Computed values

Within HSE06 (partly with r2SCAN force constants) + T-matrix and Boltzmann transport, the Ga_Si defect in 4H-SiC (4H phase, 1×10²⁰ cm⁻³ defects on Si h sites, charge state -1, without free-carrier scattering) (remark: the same calculation in r2SCAN missed its lab check on dopants that give free carriers; from a small supercell, whose images affect the defect strongly) is found to have a mode-averaged phonon scattering rate at 2 THz due solely to defect-induced mass disorder of 0.18 ns⁻¹, a mode-averaged phonon scattering rate at 3 THz due solely to defect-induced mass disorder of 1.1 ns⁻¹, a mode-averaged phonon scattering rate at 4 THz due solely to defect-induced mass disorder of 4.8 ns⁻¹, a mode-averaged phonon scattering rate at 6 THz due solely to defect-induced mass disorder of 82 ns⁻¹, a mode-averaged phonon scattering rate at 8 THz due solely to defect-induced mass disorder of 120 ns⁻¹ and a mode-averaged phonon scattering rate at 12 THz due solely to defect-induced mass disorder of 55 ns⁻¹.